DFT results

trigonal Ta₂C (0001)/trigonal La₂O₃ (0001) interface
functional: r2SCAN+rVV10
shortest distance across: 2.20 Å
interface dipole: 3.28 eV